Calculated properties

| Compound | Symmetry | Method | Remark | Result |
|---|---|---|---|---|
| beta-As2Te3 | - | r2SCAN+rVV10 | has imaginary modes | minimum phonon frequency (negative if imaginary) -25 1/cm; phonon cut-off frequency ν_max 207 1/cm |
| Zr2YLaO7 | Imma | r²SCAN | has imaginary modes | minimum phonon frequency (negative if imaginary) -72 1/cm; phonon cut-off frequency ν_max 773 1/cm |
| Ca6Si2O | Fm-3m | r²SCAN | has imaginary modes | minimum phonon frequency (negative if imaginary) -68 1/cm; phonon cut-off frequency ν_max 387 1/cm; maximum longitudinal phonon frequency at the Gamma point 386 1/cm |
| HfZnO3 | R-3c | r²SCAN | has imaginary modes | minimum phonon frequency (negative if imaginary) -42 1/cm; phonon cut-off frequency ν_max 752 1/cm |
| OsSmBa2O6 | Fm-3m | r²SCAN | has imaginary modes | minimum phonon frequency (negative if imaginary) -49 1/cm; phonon cut-off frequency ν_max 804 1/cm |
| VGaO3 | Pnma | r2SCAN+U | has imaginary modes | minimum phonon frequency (negative if imaginary) -33 1/cm; phonon cut-off frequency ν_max 735 1/cm; maximum longitudinal phonon frequency at the Gamma point 735 1/cm |
| SrGe6N8 | Imm2 | r²SCAN | has imaginary modes | minimum phonon frequency (negative if imaginary) -32 1/cm; phonon cut-off frequency ν_max 923 1/cm; maximum longitudinal phonon frequency at the Gamma point 923 1/cm |
| Ta2Ba5O9Cl2 | P63/mmc | r²SCAN | has imaginary modes | minimum phonon frequency (negative if imaginary) -80 1/cm; phonon cut-off frequency ν_max 833 1/cm |
| NbCuF6 | Fm-3m | r²SCAN | has imaginary modes | minimum phonon frequency (negative if imaginary) -55 1/cm; phonon cut-off frequency ν_max 666 1/cm; maximum longitudinal phonon frequency at the Gamma point 640 1/cm |
| BiLa3O4Se3 | Amm2 | r²SCAN | has imaginary modes | minimum phonon frequency (negative if imaginary) -16 1/cm; phonon cut-off frequency ν_max 509 1/cm; maximum longitudinal phonon frequency at the Gamma point 499 1/cm |
| V3Te4 | C2/m | r²SCAN | has imaginary modes | minimum phonon frequency (negative if imaginary) -39 1/cm; phonon cut-off frequency ν_max 229 1/cm |
| Bi2SF4 | P42/mnm | r²SCAN | has imaginary modes | minimum phonon frequency (negative if imaginary) -89 1/cm; phonon cut-off frequency ν_max 394 1/cm |
| Y3MoO7 | C2221 | r2SCAN+U | has imaginary modes | minimum phonon frequency (negative if imaginary) -208 1/cm; phonon cut-off frequency ν_max 815 1/cm; maximum longitudinal phonon frequency at the Gamma point 815 1/cm |
| KO2 | C2/c | r²SCAN | has imaginary modes | minimum phonon frequency (negative if imaginary) -58 1/cm; phonon cut-off frequency ν_max 1202 1/cm |
| MoLaSr2O6 | C2/m | r2SCAN+U | has imaginary modes | minimum phonon frequency (negative if imaginary) -69 1/cm; phonon cut-off frequency ν_max 752 1/cm |
| TlPaGeO5 | C2/c | r²SCAN | has imaginary modes | minimum phonon frequency (negative if imaginary) -18 1/cm; phonon cut-off frequency ν_max 847 1/cm |
| Na2CO3 | P63/mmc | r²SCAN | has imaginary modes | minimum phonon frequency (negative if imaginary) -133 1/cm; phonon cut-off frequency ν_max 1575 1/cm; maximum longitudinal phonon frequency at the Gamma point 1575 1/cm |
| NiAgBaF6 | C2 | r2SCAN+U | has imaginary modes | minimum phonon frequency (negative if imaginary) -41 1/cm; phonon cut-off frequency ν_max 475 1/cm; maximum longitudinal phonon frequency at the Gamma point 475 1/cm |
| AgY2O4 | I4/mmm | r²SCAN | has imaginary modes | minimum phonon frequency (negative if imaginary) -267 1/cm |
| BiKF6 | P42/mcm | r²SCAN | has imaginary modes | minimum phonon frequency (negative if imaginary) -31 1/cm; phonon cut-off frequency ν_max 592 1/cm; maximum longitudinal phonon frequency at the Gamma point 592 1/cm |
| Y4Ba3O9 | R32 | r²SCAN | has imaginary modes | minimum phonon frequency (negative if imaginary) -16 1/cm; phonon cut-off frequency ν_max 664 1/cm; maximum longitudinal phonon frequency at the Gamma point 664 1/cm |
| ZrBaSiO5 | C2/c | r²SCAN | has imaginary modes | minimum phonon frequency (negative if imaginary) -42 1/cm; phonon cut-off frequency ν_max 964 1/cm; maximum longitudinal phonon frequency at the Gamma point 952 1/cm |
| WCaSrBaO6 | F-43m | r²SCAN | has imaginary modes | minimum phonon frequency (negative if imaginary) -150 1/cm; phonon cut-off frequency ν_max 861 1/cm |
| RhCu2BaF8 | C2/m | r²SCAN | has imaginary modes | minimum phonon frequency (negative if imaginary) -55 1/cm |